Simulation summary

formula, system, theory, result
[Ru(NO₃)₂(H₂O)₄]+ in water, "octahedral, doublet, ligand bound by 2 O; ligand, in any protonation state: nitrate", B3LYP-D4/C-PCM with no outer waters, O-H bond length of the most positive H 0.974 Å; zero-point energy 358.0 kJ/mol; coordination number of Ru 6
[CoI(H₂O)₅]+ in water, "octahedrally coordinated, quartet spin state", B3LYP-D4/C-PCM with no outer waters, O-H bond length of the most positive H 0.971 Å; zero-point energy 321.5 kJ/mol; coordination number of Co 6